Calculated properties

orthorhombic Ca2BiTaO6 (Pmm2, orthorhombic) by HSE06@PBE => calculated smallest direct gap 3.184 eV
tetragonal Na2Hg (I4/mcm, tetragonal) by MACE-MPA-0 (machine-learned potential) => formation energy -0.19 eV/atom
CuCdGe2O6 (R3) by r2SCAN+D3(BJ) (remark: doubtful: it includes the strain energy of another functional's geometry) => formation energy -1.49 eV/atom
B2 WMo (Pm-3m), started as CsCl type by r²SCAN => formation energy 0.00 eV/atom